## strontium beryllium oxide SrBe3O4 (space group P-62c)
a learned potential results
ΔE from this crystal to the lowest-energy alternative found by structure search (both optimized with a machine-learned interatomic potential): 69 meV/atom

## CoSi2O5 (space group Cccm)
r²SCAN+U results
computed Eg (direct): 3.98 eV

## KTiAs (space group P4/nmm)
r²SCAN+rVV10 results
remark: the magnetic order is undecided
highest magnetic moment on any atom: 1.33 Bohr magnetons
volume magnetization μ0M: 0.30 T
magnitude of the spin polarisation P at the Fermi energy: 21 %
FM stabilisation energy against the most favourable competing order: 0.0 meV per magnetic atom

## rubidium hafnium bromide Rb2HfBr6 (space group P63mc)
HSE06 results
computed Eg (direct): 4.28 eV

## sodium lanthanum sulfide (NaLaS2) (space group R3m)
HSE06 results
computed Eg (direct): 3.64 eV

## sodium iron oxide Na3FeO2 (space group P42/mnm)
r2SCAN results
density: 2.71 g cm⁻³
E_compound − E_competing phases: 78 meV/atom
atomisation energy per atom: 3.51 eV/atom

## potassium calcium magnesium phosphide K2CaMgP2 (space group Ibam)
r²SCAN+rVV10 results
E_form: -0.88 eV/atom

## Sn5Sb2Te8 (space group I4/mmm)
r²SCAN+rVV10 results
density: 6.42 g cm⁻³
E_compound − E_competing phases: 38 meV/atom
atomisation energy per atom: 3.06 eV/atom
DOS(EF): 0.22 per eV per atom

## NbOBr2 (space group C2)
r²SCAN+rVV10 results
cell volume per atom: 22.8 Å^3/atom

## calcium indate (CaIn2O4) (space group Fd-3m)
r²SCAN+rVV10 results
K0: 140 GPa

## Sr2Ge3O8 (space group C2/m)
HSE06 results
net magnetization: 0.00 Bohr magnetons per atom

## Cs2K4SbP (space group R-3m)
r²SCAN+rVV10 results
net magnetization: 0.00 Bohr magnetons per atom